{"compound": "appearance of H⁺ from gaseous C₃H₆ under electron impact (co-products: CH₃CHCH + 2 e⁻)", "system": "parent molecule: propene", "method": "r2SCAN-D4//ωB97X-D3(BJ)", "thermochemical threshold energy at 0 K [eV]": 18.12}
{"compound": "bare TiN(100)", "system": "F atom (in C5H2F5O2; bonded to C; one of 4 alike) of reacted hexafluoroacetylacetone (enol) (split into C5H2F5O2 (on Ti) and F (on Ti)), coverage 0.86 per nm²", "method": "RPBE ΔSCF on r2SCAN+rVV10 geometries", "remark": "its lab check passed, but had no case like this; other products may be lower", "core-level F 1s binding energy (from the Fermi level, calibrated to one measured line) [eV]": 688.80}
{"compound": "gas-phase reaction WF6 + SiH4 → WHF5 + SiH3F", "method": "ωB97M(2)//PBE0-D3(BJ)", "remark": "not checked against measurements", "reaction enthalpy at 298 K [kJ/mol]": 48.4}
{"compound": "AlN", "system": "interstitial As (Asᵢ), at the lowest point of the migration energy curve", "method": "GGA-PBEsol", "remark": "a rival form or path lies close; not checked against measurements", "relaxation volume (charge -1, Fermi level at the valence band top) [Å³]": 23.2, "relaxation volume (charge -1, Fermi level at the conduction band bottom) [Å³]": 16.6}
{"compound": "amorphous carbon-doped silicon oxide (SiCOH) with a methyl/Si molar ratio of two thirds (represented by Si₂₇C₁₈O₄₅H₅₄)", "system": "one HF molecule, most favorable site in one cell, center to nearest glass atom 2.37 Å before insertion, shortest contact after insertion 1.61 Å for H–O", "method": "r2SCAN on r2SCAN+rVV10 geometries", "remark": "not checked against measurements; the glass is a bond-switching model", "solution energy (from the free gas, negative if bound) [eV]": -0.45}
{"compound": "monoclinic HfO2", "space_group": "P21/c", "system": "Rh on Hf's site, in its lowest form at each charge", "method": "HSE", "remark": "the spin is unsure; not checked against measurements", "transition level above valence band (+1/0) [eV]": 0.89, "pressure coefficient of the transition level's height above the valence band (+1/0) [meV/GPa]": -1, "pressure coefficient of the transition level's depth below the conduction band (+1/0) [meV/GPa]": 2}
{"compound": "the reaction SiI3CH3* → SiI2CH3* + I* on Si-terminated C54-TiSi2(111)", "method": "RPBE//rev-vdW-DF2", "remark": "not checked against measurements", "reaction energy (each species adsorbed separately) [eV]": -0.81}
{"compound": "Ge(110), with one H on each top Ge atom", "system": "etch step (*Ge)(*GeH)GeF2 + HF(g) → (*Ge)GeF3 + *GeH2 (HF breaking the Ge-Ge chain bond; once the site has reacted with 1 HF), 1.36 nm² cell", "method": "r2SCAN+rVV10", "remark": "its k-points omit Γ, so the gap may be too wide", "theoretical gap of the thin slab with its surface states (before the step) [eV]": 2.05, "theoretical gap of the thin slab with its surface states (at the transition state) [eV]": 1.40, "theoretical gap of the thin slab with its surface states (with the products adsorbed) [eV]": 1.71}
{"compound": "Ta", "space_group": "Im3̄m, no. 229", "system": "one oxygen atom captured by a single vacancy", "method": "r²SCAN", "remark": "not checked against measurements", "log10 of the vacancies per host atom needed to trap half of the O (100 °C)": -12.1, "log10 of the vacancies per host atom needed to trap half of the O (400 °C)": -6.8, "log10 of the vacancies per host atom needed to trap half of the O (800 °C)": -4.4}
{"compound": "cubic zinc-blende Al₀.₈₃Sc₀.₁₇N with 4.17% of the cations substituted by Y", "system": "cell and ions relaxed to zero stress, single Al₃₈Sc₈Y₂N₄₈ SQS cell", "method": "HSE06 on r2SCAN+rVV10 geometries", "remark": "this method missed its lab check", "theoretical band gap (counting any defect levels) [eV]": 3.98}
{"compound": "gas-phase dissociative ionization e⁻ + Si(SiMe3)F2 → SiF2 + SiMe3⁺ + 2 e⁻", "method": "r2SCAN-D4//ωB97X-D3(BJ)", "remark": "not checked against measurements", "thermochemical threshold energy at 0 K [eV]": 7.86}
{"compound": "oxidative addition (OA) saddle point of the gas-phase reaction PtCl₂(CO)₂ + SiH₂Cl₂ → Pt(SiH₂Cl)Cl₃(CO)₂", "system": "via the spin-singlet route", "method": "ωB97X-D3(BJ)", "Si-Cl distance (breaking bond) [Å]": 2.24, "Si-Cl Mayer bond order (breaking bond)": 0.85, "Pt-Si distance (forming bond) [Å]": 2.65, "Pt-Si Mayer bond order (forming bond)": 0.37, "Pt-Cl distance (forming bond) [Å]": 2.48, "Pt-Cl Mayer bond order (forming bond)": 0.35}
{"compound": "clean Mo(110)", "system": "ordered monolayer of the carboxylic acid C5H10O2 (R-COOH → RCOO* + ½ H2, R = butyl)", "method": "rev-vdW-DF2", "remark": "not checked against measurements; a small difference, which magnifies errors; at one density or more, a carboxylate has bent over, and binds through its carbon too", "reaction energy per added molecule (on going from 3.58 to 4.09 per nm², negative if favourable) [eV]": -2.1, "reaction energy per added molecule (on going from 4.09 to 4.77 per nm², negative if favourable) [eV]": -2.4}
{"compound": "Cu", "space_group": "Fm-3m", "system": "Fe migration by the vacancy mechanism, on Cu's site, paired with a vacancy of Cu", "method": "r²SCAN", "remark": "not checked against measurements", "migration barrier (in all three dimensions) [eV]": 0.79, "top of the highest hop in which the guest moves (above the lowest guest-vacancy pair) [eV]": 0.78, "solute-vacancy binding energy (positive if they attract) [eV]": 0.01}
{"compound": "am-InGaZnO₄ with a surface OH concentration of 6.9 per nm²", "system": "Si atom (in a molecule with no bond to the surface; bonded to N and 3 C; one of 2 alike) of intact adsorbed SiMe3(NHSiMe3), θ = 0.86 nm⁻²", "method": "r2SCAN on r2SCAN+rVV10 geometries", "remark": "one small patch, and a learned potential made the glass; the surface is metastable, as it has a lower form", "Bader charge of Si (ground state) [e]": 2.85, "Bader charge of Si (with the core hole, counting its charge) [e]": 2.10, "adsorbate's gain of Bader electrons with the core hole (which overstates the charge transfer)": 0.09, "range of the initial-state Si 2p3/2 shifts over the like atoms (highest less lowest) [eV]": 0.09}
{"compound": "N_O defect in a-In-Ga-Zn-O with a cation ratio of In:Ga:Zn = 3:2:1", "system": "fourfold-coordinated O site, originally 1.87 Å from Ga, 2.04 and 2.09 Å from two Zn, 2.10 Å from In", "method": "r²SCAN", "remark": "a learned potential made the glass; not checked against measurements, and a related check on crystals missed; the RPA puts such levels lower in energy; one site in one model; includes a lasting rearrangement of the glass", "transition level below conduction band (+1/-1) [eV]": 0.91}